First-principles data

Task: estimate the r2SCAN+rVV10 result for ordered AlSb0.8P0.2 [Pna21].
Answer: density 3.99 g/cm³, energy above competing phases 25 meV/atom and cohesive energy 3.66 eV/atom

Q: What does r2SCAN+rVV10 give for MoSe3 (molybdenum triselenide) [Immm]?
A: The density is 4.52 g/cm³, the energy above competing phases is 286 meV/atom and the cohesive energy is 3.81 eV/atom.

Task: estimate the r²SCAN result for RuInO3 [Cmcm].
Answer: density 8.14 g/cm³, energy above competing phases 214 meV/atom and cohesive energy 4.69 eV/atom

Task: estimate the r2SCAN+rVV10 result for MoZrAlS5 [Imm2].
Answer: density 3.93 g/cm³, energy above competing phases 29 meV/atom, cohesive energy 5.22 eV/atom and states at Fermi level 0.10 per eV per atom

Task: estimate the r²SCAN result for FeK4Te3 [P1].
Answer: density 3.28 g/cm³, energy above competing phases 6 meV/atom, cohesive energy 2.85 eV/atom and states at Fermi level 0.14 per eV per atom

Task: estimate the PBEsol result for In2IrCo3Ti2 [Pn-3m].
Answer: density 10.21 g/cm³, energy above competing phases 47 meV/atom and states at Fermi level 0.41 per eV per atom

Q: What does r²SCAN give for Ca2MoCu [Pmc21]?
A: The density is 3.63 g/cm³, the energy above competing phases is 84 meV/atom, the cohesive energy is 3.40 eV/atom and the states at Fermi level is 0.72 per eV per atom.

Task: estimate the r²SCAN result for WCs4S5 [P21/m].
Answer: density 3.86 g/cm³, energy above competing phases 34 meV/atom and cohesive energy 3.73 eV/atom

Task: estimate the r²SCAN result for MnTi6Ge [Cmc21].
Answer: density 5.19 g/cm³, energy above competing phases 82 meV/atom, cohesive energy 4.60 eV/atom and states at Fermi level 0.73 per eV per atom

Q: What does r²SCAN give for Sr3Ba2Si7 [P-62m]?
A: The density is 3.82 g/cm³, the energy above competing phases is 6 meV/atom, the cohesive energy is 4.01 eV/atom and the states at Fermi level is 0.23 per eV per atom.

Task: estimate the r2SCAN+U+rVV10 result for PdFeSbO5 [P-1].
Answer: density 6.69 g/cm³ and energy above competing phases 60 meV/atom

Task: estimate the r2SCAN+rVV10 result for Ni3Ti2As4 [P-3m1].
Answer: density 6.98 g/cm³, energy above competing phases 61 meV/atom, cohesive energy 4.71 eV/atom and states at Fermi level 0.61 per eV per atom